r²SCAN gives the Mg-Hf-Ni-Ir compound MgHfNiIr (F-43m, No. 216) a states at Fermi level with spin-orbit coupling of 0.53 per eV per atom and a cohesive energy with spin-orbit coupling of 5.30 eV/atom.
r²SCAN+U+rVV10 gives chromium pentafluoride (P2_12_12_1, No. 19) a Neel temperature of 7.7 K, a mean field temperature of 12 K, a Curie Weiss temperature of 2.5 K, a magnon bandwidth of 9.2 meV, a fastest magnon speed of 1.6 km/s and a slowest magnon speed of 0.97 km/s.
r²SCAN gives barium platinum gold germanide (Ba2PtAu3Ge4) (P-4m2, No. 115) a plasma frequency of 4.59 eV, a rms Fermi velocity of 6.01 ×10⁵ m/s, a resistivity times mean free path of 15.2 ×10⁻¹⁶ Ω m², a lowest plasma frequency of 2.82 eV, a highest plasma frequency of 5.26 eV and a resistivity times mean free path along best axis of 11.5 ×10⁻¹⁶ Ω m².
HSE06 predicts that Y2ZnS4 (Fd-3m) has a theoretical least direct gap of 1.64 eV and a theoretical band gap with spin-orbit coupling of 1.61 eV.
r²SCAN predicts that the Ca-Ir-Zn compound CaIr2Zn5 (Immm, No. 71) has a mean Bader basin volume (Ca) of 14.6 Å³, a mean Bader basin volume (Ir) of 25.3 Å³ and a mean Bader basin volume (Zn) of 15.7 Å³.
r²SCAN predicts that Y2NiAg (P4/mmm) has a states at the Fermi level of 0.77 per eV per atom.
r²SCAN+rVV10 shifted to the HSE06 gap gives C15H10F6S2 (P-1, No. 2) a refractive index at 589 nm (at 30° from c) of 1.66, a refractive index at 589 nm (at 8° from a) of 1.83 and a refractive index at 589 nm (at 21° from b) of 1.89.
r²SCAN predicts that the Zr-Ni-Zn compound Zr2Ni2Zn3 (C2/m, No. 12) has a quadrupole coupling size (Ni) of 14.3 MHz and a highest NQR line (Ni) of 7.19 MHz.
r²SCAN gives copper(II) hexafluorotitanate (C2/c, No. 15) a magnetic moment of 0.00 μB per atom.
r²SCAN predicts that the Y-Hf-Zn compound YHfZn17 (R3m, No. 160) has a volume of 15.0 Å³ per atom.
r²SCAN gives Ba2LaPd9 (R-3m) a states at the Fermi level per eV per atom of its element (Ba 5d) of 0.077, a states at the Fermi level per eV per atom of its element (La 5d) of 0.14, a states at the Fermi level per eV per atom of its element (La 4f) of 0.020 and a states at the Fermi level per eV per atom of its element (Pd 4d) of 0.52.
r²SCAN+rVV10 predicts that C8H12N2O6 (P2_1/c, No. 14) has a mean Bader charge (C) of 1.00 e, a mean Bader charge (H) of 0.16 e, a mean Bader charge (O) of -1.21 e and a mean Bader charge (N) of -1.31 e.
r²SCAN gives RhPdSn4 (P4/mmm) an electrons per atom (filled shells, Sn 5p) of 2.5 and a band centre from the Fermi level (filled shells, Sn 5p) of -3.65 eV.
r²SCAN+rVV10 gives LaCuPBr (R-3m, No. 166) a hole mass (in the ab plane) of 2.8 m_e and a hole mass (along c) of 30 m_e.
r²SCAN predicts that Zr2CoRhAs2 (Pm) has an electrons per atom (filled shells, As 4s) of 1.5, a band centre from the valence band top (filled shells, As 4s) of -11.49 eV, an electrons per atom (filled shells, As 4p) of 3.8 and a band centre from the valence band top (filled shells, As 4p) of -3.67 eV.
r²SCAN gives the Zr-Mn-Al compound ZrMnAl2 (Cmcm, No. 63) a formation energy of -0.42 eV per atom.
r²SCAN+rVV10 predicts that AgIBr4 (C2/c, No. 15) has an energy above hull of 20 meV/atom, a cohesive energy of 1.92 eV/atom, a density of 4.70 g/cm³ and a formation energy with spin-orbit coupling of -0.161 eV/atom.
r²SCAN predicts that the Ta-W compound TaW3 (R-3m, No. 166) has a bulk modulus of 291 GPa.
HSE06 predicts that cesium lithium lead fluoride (CsLiPbF6) (P312, No. 149) has a theoretical least direct gap of 5.70 eV, a theoretical band gap with spin-orbit coupling of 5.59 eV and a theoretical least direct gap with spin-orbit coupling of 5.68 eV.
r²SCAN gives copper niobium vanadium selenide (Cu15Nb2V3Se20) (P-42m, No. 111) an electrons per atom (filled shells, Se 4p) of 4.6 and a band centre from the valence band top (filled shells, Se 4p) of -3.43 eV.
r²SCAN+U predicts that Rb2Pu3O8(SeO3)2 (P-1) has a mean Bader charge (Rb) of 0.91 e, a mean Bader charge (Pu) of 2.76 e, a mean Bader charge (Se) of 2.06 e and a mean Bader charge (O) of -1.02 e.
r²SCAN+rVV10 predicts that Ti(HPO4)2·H2O (P2_1/c, No. 14) has a gap slope with pressure of 0.6 meV/GPa, a theoretical gap slope with log volume of -0.02 eV, a theoretical least direct gap slope with log volume of -0.08 eV and a hydrostatic bulk modulus of 31.0 GPa.
r²SCAN predicts that lithium calcium uranium sulfide (Li3Ca2US6) (C2/m, No. 12) has an electron effective mass of 6.90 electron masses.
r²SCAN predicts that the Hf-Zr-Fe compound HfZrFe (C2/m, No. 12) has an electrons per atom (filled shells, Hf 5d) of 3.0, a band centre from the Fermi level (filled shells, Hf 5d) of -1.86 eV, an electrons per atom (filled shells, Zr 4d) of 3.2, a band centre from the Fermi level (filled shells, Zr 4d) of -1.70 eV, an electrons per atom (filled shells, Fe 3d) of 6.9 and a band centre from the Fermi level (filled shells, Fe 3d) of -1.90 eV.